Computed values

compound; symmetry; theory; minimum site-exchange energy of two unlike atoms [eV]
Tl3Te2S4; C2/c; r²SCAN+rVV10; 0.55